First-principles data

crystal, case, theory, remark, result
ferroelectric lithium niobate, Na replacing Li (Na_Li), DD-RSH-CAM, a charge may not be stable, charge-state transition level (0/−1) referenced to the VBM 5.63 eV; charge-state transition level (0/−1) under the CBM 0.67 eV
porous organosilicate glass (SiCOH) with two methyl groups to three Si (modelled as Si27C18O45H54), "reaction Si-O + HBr → Si-Br + H-O of one molecule with one Si-O bond, at one 1.64 Å bond picked for a low transition state, with the attacked Si bonded to 3 O and 1 C, and the leaving O to 2 Si at an angle of 128° to the bond, before the molecule comes", r2SCAN+rVV10, the glass is a bond-switching model, net atomic charge on the attacked Si (Bader) 3.14 e; Bader effective charge of the departing O atom -1.64 e
α-cristobalite SiO2 (101) with silanol number α_OH = 4.9 nm⁻² (single silanols), "Xe atom (in FXe; bonded to F, and to O of the surface) of reacted XeF2 (split into FHOXe (with OH from the slab, with no bond to the surface) and F (on Si)), 0.61 nm⁻² coverage", PBEsol ΔSCF on r2SCAN+rVV10 geometries, "its lab check passed, but had no case like this; other products may be lower; less sure, as electrons probably drifted into a level that the hole pulls down", "Xe 3d5/2 binding energy (referenced to the vacuum level of the adsorbate-free surface, calibrated to one measured line) 677.96 eV"
gas-phase complex formed between MoO2Br2 and N2H4 prior to the addition step that gives MoO(NH2NH)(OH)Br2, spin singlet, r2SCAN-D4//ωB97X-D3(BJ), not checked against measurements, relative enthalpy at 298 K (vs. separated reactants) -84.6 kJ/mol